At the PBEsol level, a Ga-on-Ge substitution in Cu₂GeSSe₂ (Cm, no. 8) (on 1 of 5 sublattice sites) shows a ΔE_sub of -0.9 eV.

According to r2SCAN, the (010) surface of VNiGe (P21/m) (4.0 Å film) has a surface energy of 2.0 J/m2.

According to PBEsol, the (100) surface of Ta2PtPd4 (C2/m) (13.3 Å film) has a surface energy of 2.4 J/m2.

According to PET-OMAD-S (machine-learned potential), the (11-20) surface of HfZrBiSb (hafnium zirconium bismuth antimonide) (P-3m1, no. 164) (10.3 Å thin film) has a surface energy of 1.2 J/m2.

At the TPSS level, Cs₂TaVCl₁₂ (cesium tantalum vanadium chloride) (P2/m, no. 10) shows a theoretical energy gap of 1.2 eV.

According to r2SCAN, ScCoPdAl intermetallic (F-43m, no. 216) has a magnetic moment per atom of 0.3 μB per atom.

According to r2SCAN, Mo₃PbO₈ (molybdenum lead oxide) (Immm, no. 71) has a density of electronic states g(E) within roughly 0.4 eV on either side of the Fermi level of 0.271 states/eV per atom, a near-EF spin polarization of 80.83 % and a largest local spin magnetic moment μ_spin of 1.511 Bohr magnetons.

According to N12, Cs₂SnCl₄Br₂ (I4/mmm, no. 139) (remark: doubtful) has a reciprocal of the direction-averaged inverse hole effective mass of 1.822 m_0.

At the rVV10 level, a neutral Pt monovacancy (site 1 of 3) in Sn₂Pt₃S₃Se₇ (P3m1, no. 156) (calculated in a cell of 45 atoms) shows a density of electronic states g(E) within roughly 0.4 eV on either side of the Fermi level of 0.322 states/eV per atom.

At the HSE12 level, Pt₃Ni₅ intermetallic (Cmmm, no. 65) shows a largest local spin magnetic moment μ_spin of 1.445 Bohr magnetons.

According to PBEsol, the (110) surface of Sc₅Co₄Sn intermetallic (P4/mmm, no. 123) (4.3 Å thin film) has a magnetic moment per atom of 0.1 μB per atom.

According to TASK, Ga2BN3 (Imm2) has a theoretical largest gap near EF of 3.731 eV and a theoretical HOMO-LUMO gap of 3.731 eV.

According to r2SCAN, Al5P2Sb3 (Imm2) has a mean atomic volume of 26 Å³/atom.

At the r2SCAN+D3(BJ)-ATM level, a C-on-N substitution in Zr₄GaPN₂ (P-6m2, no. 187) (on 1 of 8 sublattice sites) shows a density of electronic states g(E) within roughly 0.4 eV on either side of the Fermi level of 0.266 states/eV per atom.

At the HSE06+D3(BJ) level, a Cd-on-Al substitution (site 2 of 4) in Al₂TeSe (P3m1, no. 156) (on 1 of 16 sublattice sites) (remark: doubtful) shows a net spin magnetisation per cell of 0.500 Bohr magnetons and a largest local spin magnetic moment μ_spin of 0.045 Bohr magnetons.

According to r2SCAN+rVV10, a H-on-O substitution (next to 4 La) in lanthanum zirconium oxide pyrochlore (on 1 of 28 sublattice sites) has a net spin magnetisation per cell of 1 Bohr magnetons and a largest local spin magnetic moment μ_spin of 0.064 Bohr magnetons.

At the PBEsol+D3 level, In₄AlP₂Sb₃ (100) (C2, no. 5) (9.7 Å thin film) (remark: doubtful: it includes the strain energy of another functional's geometry) shows a surface energy of 0.8 J/m2.

According to BEEF-vdW, Hf₃NbMn₈ intermetallic (R3m, no. 160) has a density of electronic states g(E) within roughly 0.4 eV on either side of the Fermi level of 1.205 states/eV per atom, a near-EF spin polarization of 23.83 % and a largest local spin magnetic moment μ_spin of 0.964 Bohr magnetons.

According to PET-MAD-S 1.6 (machine-learned potential), La₃Al₃Si (lanthanum aluminum silicide) (Imm2, no. 44) (remark: without LO-TO splitting) has a highest Γ-point phonon frequency of 345 cm-1.

At the r2SCAN level, a neutral Ag interstitial in Y4Ag (I4/m) (25-atom cell) shows a density of electronic states g(E) within roughly 0.4 eV on either side of the Fermi level of 1.249 states/eV per atom.

At the r2SCAN level, a neutral Au monovacancy (8-fold site) in BaAu₄In₆ intermetallic (P-6m2, no. 187) (relative to the pure elements, supercell of 33 atoms) (remark: doubtful) shows a formation energy E_f of 1.0 eV.

At the HSE06 level, a 2D sheet of HfSn₂S₆ (hafnium tin sulfide) shows an electron affinity of 5.6 eV.

At the PBEsol level, a neutral interstitial Cu atom in Mn₂ZnO₆ (manganese zinc oxide) (P-31m, no. 162) (relative to the pure elements, supercell of 27 atoms) (remark: doubtful) shows a formation energy E_f of -0.9 eV.

At the BLYP level, LaIr₂PdAl₄ intermetallic (R-3m, no. 166) shows a density of electronic states g(E) within roughly 0.2 eV on either side of the Fermi level of 0.417 states/eV per atom.